Computed values

crystal, symmetry, system, method, remark, result, measured
unsupported (211) nanosheet comprising 5 cationic layers of antipolar Pbca-Hf0.5Zr0.5O2, -, "layered order with alternate Hf and Zr planes, 10.0 × 5.2 × 5.1 Å reference cell for indices, -1.5% biaxial lattice strain, no surface passivation", one-shot HSE06 on r2SCAN+rVV10 orbitals and geometries, not checked against measurements, "surface energy (mean of both faces, relative to the equally strained crystal) 1.10 J/m2; total energy minus that of the strain-free bulk P21/c structure 376.9 meV per cation; energy of the equally strained parent crystal relative to the unstrained bulk monoclinic (P21/c) phase 75.3 meV per cation", -
vacuum-separated ZrO2 (010) slab containing 8 cation planes and constructed from the nonpolar orthorhombic structure (space group Pbcn), -, "bare slab, Miller indices for a 5.0 × 5.6 × 5.2 Å cell", r2SCAN on r2SCAN+rVV10 geometries, not checked against measurements; the Pbcn crystal isn't quite a minimum; it may have no barrier to the lower form; only metastable, surface energy (mean of both faces) 2.59 J/m2; E − E(bulk monoclinic P21/c) 652.9 meV per cation, -
unsupported (201) nanosheet comprising 8 cationic layers of antipolar Pbca-HfO2, -, "indexed with a = 10.0 Å, b = 5.2 Å, c = 5.0 Å, coverage of 3 H2O per 74 Å² on each surface", r2SCAN on r2SCAN+rVV10 geometries, the same calculation in r2SCAN+rVV10 missed its lab check, "surface energy (mean of both faces, relative to the crystal and free H2O at 0 K) 0.54 J/m2; reaction energy per H2O taken up by the bare film (negative if exothermic) -1.830 eV", -
Ni, Fm-3m, "(401) surface plane, vicinal to (100), no surface reconstruction", r2SCAN+rVV10 on rescaled PBEsol geometries, not checked against measurements, surface energy 3.01 J/m2, Ni (Fm-3m): mean surface energy 2.28 J/m² (crystal-vapor)